O vacancy plus H close to the interface between monoclinic-phase HfO2(001) and amorphous SiO2, d = 0.8 Å from interface 2 into m-HfO2
functional: DFT-HSE06
remark: one site in one model; shallow levels aren't counted; the passivant doesn't stay bonded at the defect; includes a wider rearrangement of the stack; its depth differs with its charge
stable charge state with the Fermi level at the VBM of monoclinic HfO2: 3 e
stable charge with the Fermi level at the CBM of monoclinic HfO2: -1 e

surface reaction cyclo[C(C(CH)(CH3))CHCHC(CH3)(O)CHCH](a) → cyclo[C(C(CH)(CH3))CCHC(CH3)(O)CHCH](a) + H(a) on the Ru(10-11) facet
functional: harmonic transition-state theory on rev-vdW-DF2
remark: this method missed its lab check on barriers
base-10 logarithm of the forward reaction rate constant in s⁻¹ at 200 °C: 10.3
base-10 logarithm of the forward reaction rate constant in s⁻¹ at 300 °C: 10.8
base-10 logarithm of the forward reaction rate constant in s⁻¹ at 400 °C: 11.1
log₁₀(k_−1/s⁻¹), reverse step, per site with θ = 1 for each reacting adsorbate, T = 300 °C: 6.4

Ti-O bond breaking by HF2⁻(aq) in TiO2 modeled as a Ti(OH)F2-OTi(OH)3 cluster, 1 M etchant, 3 more waters treated explicitly, bond from the metal to the incoming group forms first
functional: ωB97M-V/SMD//B3LYP-D4
remark: this method missed its lab check; includes the metal's uptake of water; the metal may hold too few waters; forms with a further bridge, which can be much lower, were left out
third-intermediate electronic energy relative to separated reactants, before bond cleavage with a new non-water group on the metal centre: -155.5 kJ mol⁻¹
TS4 electronic energy relative to infinitely separated reactants (Ti-O bond scission): -116.3 kJ mol⁻¹
electronic energy ΔE of the product complex referenced to the free reactants: -137.7 kJ mol⁻¹

Re [#194]
functional: PBEsol + non-self-consistent spin-orbit coupling on rescaled r2SCAN geometries
remark: not checked against measurements
ballistic conductance per cross-sectional area of the bulk crystal for [1-210] transport at room temperature: 0.973 ×10¹⁵ S/m²

Be-doped antipolar orthorhombic Pbca Hf0.5Zr0.5O2 with 3.12% Be on the cation sites and 1.56% charge-compensating O vacancies on the O sites, in-plane lattice fixed to the polar phase's (111) plane at 0% biaxial strain, most stable orientation of this phase, one Zr16Hf15BeO63 special quasirandom structure
functional: r2SCAN+rVV10
average effective coordination number of O: 3.3
mean bond length around O: 2.111 Å

amorphous Ga-Zn-O with Ga:Zn = 1:5, O atom (bonded to 2 Ga and 2 Zn; to 2 Ga and 1 Zn without the defect; 3.94 Å from the defect) at an O vacancy with one H 2.8 Å away (charge -1; as H on metal; the missing O was bonded to 1 Ga and 2 Zn; the metals nearest to the vacant site are Zn at 1.5 Å, Ga at 1.6 Å, Zn at 1.9 Å, Zn at 3.2 Å and Zn at 3.5 Å)
functional: DFT-r2SCAN
remark: such values missed their lab check; a learned potential made the glass; metals trap two of the electrons, and in HSE06 such forms are almost never as stable as charge +1
¹⁷O QCC (C_Q): 3.12 MHz
asymmetry parameter η of the electric field gradient tensor: 0.54

near-interface Ge dangling bond with two Si and one Ge back-bonds at SiO2 on strain-relaxed Si0.75Ge0.25(001), 0.9 Å into the Si0.75Ge0.25 from interface 1, total charge 0, reaction: Ge• + NH3 → Ge-NH2 + H
functional: LC-ωPBE
remark: one path at one site in one model; the bonds that change differ from those named; the released atom ends up bonded, not free; not checked against measurements
saddle-point energy relative to the neutral dangling bond and NH3 at infinite separation: 1.42 eV
E_FS − E(DB⁰) − E(NH3, gas): 1.27 eV

wurtzite AlN [P63mc], Si on Al's site next to Zr on Al's site, charge +1, spin 1/2, about C1 symmetry, nucleus: Zr with 5 N at 2.03 to 2.73 Å, part of the defect and with the most spin
functional: r2SCAN on HSE06 geometries
remark: hardly checked against measurements for such a metal; much of the isotropic part may be the PAW potential's error; the isotropic part is numerically unsure by about 3 MHz; the orbital term is left out, and may be large; the isotropic part lacks core polarization; in a test radical the isotropic part was over 25% off the all-electron value
isotropic hyperfine parameter a for zirconium-91: 63.1 MHz

bilayer of H-MoSTe (Te-Mo-S from the bottom) on H-MoSTe (S-Mo-Te from the bottom) with its upper layer shifted 7/12 of the cell's long diagonal from AbA AcA stacking, sites lettered from the bottom, anions in capitals, AbA BaB is at 1/3
functional: r2SCAN+rVV10
remark: not checked against measurements
total energy referenced to the AbA BaB-stacked structure: 40.68 meV per unit cell
interlayer distance between facing atomic planes: 3.901 Å

rutile SnO2 [P42/mnm], Nb on Sn's site next to Zn on Sn's site, charge 0, spin 1/2, about Cs symmetry, nucleus: O with 2 Sn at 2.14 to 2.17 Å and 1 Zn at 2.27 Å, with the most spin
functional: DFT-HSE06
¹⁷O principal hyperfine coupling constant (smallest in magnitude): 81.2 MHz
¹⁷O A-tensor eigenvalue of intermediate magnitude: 83.3 MHz
oxygen-17 hyperfine interaction tensor eigenvalue farthest from zero: -318 MHz
core-polarization contribution to the ¹⁷O isotropic hyperfine coupling constant: 115 MHz

adsorbed Mo atom on the Si termination of C11b MoSi2(001), most stable termination, unreconstructed
functional: DFT-PBEsol
remark: not checked against measurements; its lowest form is Mo on Si's site plus Si adatom; this ideal face wouldn't be stable in equilibrium; may not be converged with the cell's size
effective formation energy, measured from the perfectly stoichiometric bulk crystal at 300 °C: 2.15 eV

GaSb-I, vacancy–silicon complex (v(Sb)–Si(Sb)), charge 0, atom: Sb with 4 Ga at 2.61 to 2.68 Å, 4.4 Å from the defect
functional: HSE06 ΔSCF on r2SCAN geometries
remark: such values missed their lab check, which had only other elements; one k-point can split like atoms by about 0.3 eV
ΔE_B(Sb 3d) relative to the perfect crystal: 0.13 eV

amorphous Al2O3 (7.2 OH/nm²), etch step *Al + *OH + HI(g) → *Al-I + H2O(g) (HI turning OH into H2O), A = 1.11 nm² per surface cell
functional: rev-vdW-DF2//r2SCAN+rVV10
remark: not checked against measurements; a better way to the gas may need less; a higher saddle may lie on the way; a lower path may exist; one patch of a glass that a learned potential made; other bonds change too; the saddle covers only a later part of the step; the surface is metastable, as it has a lower form
effective activation energy E_a,eff (largest uphill climb from any state to a later one, desorption included): 0.55 eV

gaseous ZnMe(nBu), name: butyl(methyl)zinc
functional: binary-encounter-Bethe (BEB) theory on G0W0 levels//ωB97X-D3(BJ)
remark: not checked against measurements
electron-impact total ionization cross section (TICS) at 10 eV: 0.158 Å²
electron-impact total ionization cross section (TICS) at 12 eV: 0.642 Å²
electron-impact total ionization cross section (TICS) at 15 eV: 2.59 Å²
electron-impact total ionization cross section (TICS) at 20 eV: 6.58 Å²
electron-impact total ionization cross section (TICS) at 30 eV: 12.4 Å²
electron-impact total ionization cross section (TICS) at 50 eV: 17.1 Å²

thermal ALD of Cu on Cu(111) from Cu(acac)2, then chd, doses: 10 Pa for 2 s then 100 Pa for 10 s, with 5 s purges, acac: acetylacetonate, chd: 1,3-cyclohexadiene
functional: a mean-field microkinetic model on r2SCAN+rVV10//rev-vdW-DF2 (worse than guessing on published processes)
remark: this model missed its lab check; the precursor already loosens a ligand as it lands; the model has no sink for the precursor's carbon, so any that stays limits growth; the window has gaps
ALD window lower temperature limit, 50–400 °C scan: 100 °C

monoclinic HfO2 [#14], vacancy–barium complex (v(O)–Ba(Hf)), O site, CN = 3 (Hf), d_avg = 2.08 Å, M = 0 μB (q = +2), 1 μB (q = +1)
functional: DFT-r2SCAN
remark: one charge is never the lowest (negative U); one vibration describes it poorly; such values missed their lab check
effective phonon energy ħΩ in charge state +2, along the +2/+1 configuration coordinate: 51 meV
effective phonon energy ħΩ in charge state +1, along the +2/+1 configuration coordinate: 27 meV

Cl_O in amorphous In-Ga-Zn-O (In:Ga:Zn = 1:2:1), O site, d(O–Zn) = 1.93, 1.94, 2.01 Å and d(O–Ga) = 2.02 Å in the defect-free cell
functional: HSE06 (relaxed in HSE06)
remark: a learned potential made the glass; not checked against measurements; one site in one model
Fermi level, counted upwards from the conduction band minimum, at which the ion takes two electrons and parts into a neutral O vacancy and a distant ion (charge +1): 0.95 eV

otherwise uncovered (110) surface of GaAs, reaction In(CH3)2* → InCH3* + CH3* (decomposition of an adsorbed fragment; the group's CH3 moves to a surface Ga atom that is three or more bonds from its site, and its In atom bonds to a surface As atom that is two bonds from its site) at two bonded surface atoms (Ga-CH3 and As-In(CH3)2), lateral cell area of 1.35 nm²
functional: HSE06-D3(BJ)//r2SCAN+rVV10
remark: not checked against measurements; the surface rearranged as it relaxed
reaction energy to the product, at the best site found: -0.09 eV

ordered Ga0.75Al0.25P [#215], interstitial tantalum atom (Ta(i)), ordered alloy
functional: DFT-r2SCAN
minimum Ta–P interatomic distance in charge state +4: 2.38 Å
minimum Ta–Ga interatomic distance in charge state +2: 2.59 Å
minimum Ta–Ga interatomic distance in charge state +1: 2.55 Å
minimum Ta–Ga interatomic distance in charge state 0: 2.53 Å
minimum Ta–Ga interatomic distance in charge state -1: 2.51 Å

Dy2O3 [Ia-3], Ni on Dy's site, on the 8a site with 6 O neighbours at a mean 2.28 Å
functional: DFT-r2SCAN
unpaired electron count excluding 4f shells at charge +1: 0.0
unpaired electron count excluding 4f shells at charge 0: 1
unpaired electron count excluding 4f shells at charge -1: 2
unpaired electron count excluding 4f shells at charge -2: 1
unpaired electron count excluding 4f shells at charge -3: 0.0

2H-MoS2, selenium–rhenium complex (Se(S)–Re(Mo)), 2H polytype, at the measured lattice, charge -1, atom: Mo with 5 S at 2.38 to 2.44 Å and 1 Se at 2.56 Å, 2.6 Å from the defect
functional: DFT-r2SCAN
ground-state q_Bader(Mo): 1.19 e
change in Mo Bader charge relative to the perfect crystal: -0.05 e

wurtzite ZnO doped with In (8.33% of cation sites), charge-compensated by cation vacancies (4.17% of cation sites), no applied stress, one SQS realization with cell contents Zn42In4O48, uniformly poled (one domain)
functional: DFT (LDA)
remark: not checked against measurements
stiffness coefficient C11: 189 GPa
stiffness coefficient C12: 119 GPa
stiffness coefficient C13: 100 GPa
stiffness coefficient C33: 162 GPa
stiffness coefficient C44: 36 GPa

monoclinic ZrO2 [#14], magnesium atom occupying a zirconium lattice site (Mg(Zr)), overall spin moment 1 μB when the defect charge is -1, 0 μB when it is -2
functional: DFT-HSE06
remark: one charge is never the lowest (negative U); such energies were too low in their lab check
vertical transition energy for radiative electron capture, initial charge state -1: 2.82 eV

Hf0.5Zr0.5O2:Al (Pca2₁, 6.25% cation-site substitution, 1.56% of O sites vacant for charge balance), in-plane lattice fixed to the polar phase's (001) plane at +1% biaxial strain, most stable orientation of this phase, one Hf15Zr15Al2O63 special quasirandom structure
functional: DFT (LDA)
remark: not checked against measurements
energy above the polar Pca2_1 film: -4.6 meV per formula unit